{"compound": "In3B2PAs4", "space_group": "Imm2", "system": "(100) surface, 3.8 Å film", "method": "hybrid DFT (HSE06)", "valence band maximum below the vacuum level [eV]": 4.55}
{"compound": "YNbN2", "space_group": "Pnma", "system": "(010) surface, 6.5 Å film", "method": "DFT (PBEsol)", "surface energy σ [J m⁻²]": 2.25}
{"compound": "(11-20)-oriented La₆RhCo₂ surface", "space_group": "P-31m, #162", "system": "13.9 Å film", "method": "r2SCAN+rVV10", "electronic density of states near the Fermi level (within about 0.2 eV) [states/eV per atom]": 0.986}
{"compound": "ordered LaGa₀.₅Al₂.₅", "space_group": "Amm2, #38", "system": "Pb replacing Ga, 1 in 4", "method": "DFT-LDA", "remark": "doubtful: it includes the strain energy of another functional's geometry", "energy of substitution [eV]": 0.54}
{"compound": "MgY2Te4", "space_group": "I41/amd", "method": "DFT (PBEsol)", "unit-cell parameter a [angstrom]": 8.781, "unit-cell edge length c [angstrom]": 12.39}
{"compound": "HfNb6Mo2", "system": "(001) film, about 9 Å thick (on the ordered crystal's own axes), with Ta for the outermost Nb", "method": "MS-B86bl", "electronic density of states near the Fermi level (within about 0.2 eV) [states/eV per atom]": 0.967}
{"compound": "YInGaN₃", "system": "(100)-oriented film, about 11 Å thick (on the ordered crystal's own axes), with Sb for the outermost N", "method": "HISS", "computed smallest direct gap [eV]": 1.421}
{"compound": "(010)-oriented CsO₃ surface", "space_group": "P2₁/c, #14", "system": "9.0 Å film", "method": "DFT-LDA", "remark": "doubtful: it includes the strain energy of another functional's geometry", "surface energy σ [J m⁻²]": 0.20}